DFT results

Formula & Symmetry & System & Theory & Result \\
\hline
TiS & P-6m2 & - & r2SCAN+rVV10 & average DOS within approximately ±0.2 eV of the Fermi level 0.161 states/eV per atom; average Fermi velocity 2.396 10⁵ m/s \\
W$_{2}$NbSb & P4$_{2}$/mmc & - & GGA-PBEsol & average DOS within approximately ±0.2 eV of the Fermi level 0.526 states/eV per atom; Voigt–Reuss–Hill shear modulus 108.1 GPa; Hill Young's modulus E$_{H}$ 281.4 GPa; elastic tensor component C$_{11}$ 441.9 GPa; elastic tensor component C$_{12}$ 134.7 GPa; elastic tensor component C$_{13}$ 149.4 GPa \\
B2 rhodium aluminide & Pm$\bar{3}$m & - & r2SCAN+SOC & average DOS within approximately ±0.2 eV of the Fermi level 0.249 states/eV per atom \\
Al4N3As & Pmm2 & - & TPSS & average DOS within approximately ±0.2 eV of the Fermi level 0.100 states/eV per atom \\
Mg$_{3}$CuNi$_{2}$In$_{3}$ & P$\bar{6}$2m & - & HSE & average DOS within approximately ±0.2 eV of the Fermi level 0.251 states/eV per atom \\
LaSc$_{3}$S$_{4}$ & Pm$\bar{3}$m & -1.5% biaxial strain in the (001) plane & MS2 & average DOS within approximately ±0.2 eV of the Fermi level 0.539 states/eV per atom \\
Al2Sn2Se3S & Fmm2 & -3% uniaxial strain along [010] & r²SCAN & average DOS within approximately ±0.2 eV of the Fermi level 0.235 states/eV per atom; strain energy 2.235 meV/atom; uniaxial tensile stress (negative in compression) -1.037 GPa \\
CaTi$_{2}$Ir$_{3}$ & P4/mmm & - & GGA-PBEsol & average DOS within approximately ±0.2 eV of the Fermi level 0.536 states/eV per atom; Voigt–Reuss–Hill shear modulus 76.76 GPa; Hill Young's modulus E$_{H}$ 198.2 GPa; elastic tensor component C$_{11}$ 280.9 GPa; elastic tensor component C$_{12}$ 79.90 GPa; elastic tensor component C$_{13}$ 106.3 GPa \\
Rb$_{2}$RuClBr$_{5}$ & I4mm & on the lattice of Cs2RuClBr5 & vdW-DF2 & average DOS within approximately ±0.2 eV of the Fermi level 0.719 states/eV per atom; spin polarization near E$_{F}$ -99.94 %; max. atomic spin moment m$_{s}$ 1.420 μ_B \\
TaW3Nb2 & Cmm2 & on the lattice of TaW3Mo2 & HISS & average DOS within approximately ±0.2 eV of the Fermi level 0.571 states/eV per atom \\
Y2LaInO & P4/mmm & on the lattice of Y2ScInO & GGA-PBEsol & average DOS within approximately ±0.2 eV of the Fermi level 0.461 states/eV per atom; isotropically averaged Drude plasma energy 4.217 eV; ω$_{p}$ (basal plane) 4.334 eV; intraband plasma frequency ω$_{p}$ (E ∥ c) 3.972 eV; ρ$_{0λ}$ averaged over transport directions 15.66 10⁻¹⁶ Ω m²; in-plane ρλ product 14.69 10⁻¹⁶ Ω m² \\
ZrNbSn & I4/mmm & +3% biaxial strain in the (110) plane & HSE & average DOS within approximately ±0.2 eV of the Fermi level 0.435 states/eV per atom; strain energy 36.94 meV/atom; average in-plane stress (tensile positive) 8.735 GPa \\